Simulation summary

hexagonal GST-147 (P-3m1), shear strain of +3% between the [0001] and [1-100] directions by rev-vdW-DF2 → strain energy 3.186 meV/atom, shear stress component 1.098 GPa
Zr5Cu3 (P4/mmm) by DFT-LDA → electronic density of states near the Fermi level (within about 0.2 eV) 0.809 states/eV per atom
monoclinic Ga3BNAs3 (Cm) by GGA-PBEsol → electronic density of states near the Fermi level (within about 0.2 eV) 0.113 states/eV per atom
orthorhombic V2MoO8 (Cmm2) by SOGGA → computed E_g 0.76 eV
monoclinic PtTe2O8 (C2/m) by TM → electron effective mass 0.49 m_e
orthorhombic FeNi2B (Pnma) by GGA-PBEsol → mass density 8.228 g/cm3, mean nearest-neighbour (NN) spacing 2.022 Å, lattice parameter a 5.229 Å, lattice constant b 6.572 Å, unit cell dimension c 4.323 Å, mean distance between the nickel site and the 2 closest atoms 2.012 Å
rhombohedral Ge2S3H2 (R-3), pressure: 1.5 GPa by HSE06+D3 → relative volume change -11.38 %
triclinic Sr2Mg2ZnHg3Si4 (P1) by r2SCAN meta-GGA (remark: doubtful) → electronic density of states near the Fermi level (within about 0.4 eV) 0.144 states/eV per atom, energy per atom referenced to the Cm-ordered phase with 39% unlike pairs -1.148 meV/atom
T′-lanthanum cuprate, ε_biax = +1.6% in the (100) plane, all other strains zero by r2SCAN meta-GGA → electronic density of states near the Fermi level (within about 0.2 eV) 0.110 states/eV per atom, strain energy 6.070 meV/atom, mean in-plane normal stress in the tension-positive convention 4.432 GPa
tetragonal Ba2Pt3CuSn4 (P-4m2), pressure: 0.5 GPa by HSE06 hybrid DFT → volume 23.9 Å^3/atom
orthorhombic copper germanium telluride (Imm2), under uniaxial strain of +1% in the [001] direction by revTPSS → electronic density of states near the Fermi level (within about 0.2 eV) 0.168 states/eV per atom
orthorhombic Zr3Rh2PdAlIn2 (Amm2), ε_biax = -2% in the (001) plane by GGA-PBEsol → computed E_g 0.00 eV
orthorhombic CoCu4Sn7 (Cmm2) by MACE-MPA-0 (machine-learned potential) → E_f 0.11 eV per atom
hexagonal palladium silicide (P-62m), ε_biax = -2% in the (10-10) plane by HSE06 hybrid DFT → electronic density of states near the Fermi level (within about 0.2 eV) 0.161 states/eV per atom, strain energy 7.022 meV/atom, mean in-plane normal stress in the tension-positive convention -4.288 GPa
orthorhombic Nb3V3Fe2 (Fmmm), Fmmm ordered phase, 50% dissimilar pairs by r2SCAN meta-GGA → E_f 0.11 eV per atom
cubic CdSnBi2 (Fm-3m) by r2SCAN meta-GGA → electronic density of states near the Fermi level (within about 0.2 eV) 0.542 states/eV per atom, mean Fermi speed 9.106 10⁵ m/s